At the HSEsol level, monoclinic Co4Hf8Sb3Sn [Cm, monoclinic] (remark: doubtful: it includes the strain energy of another functional's geometry) shows an energy of mixing from Hf2CoSn and Hf2CoSb in the P21/m structure of 0.531 meV/atom.
According to mBEEF, triclinic Co2Hf4SbSn [P-1, triclinic] (remark: doubtful: it includes the strain energy of another functional's geometry) has an energy of mixing from Hf2CoSn and Hf2CoSb in the P21/m structure of 2.497 meV/atom.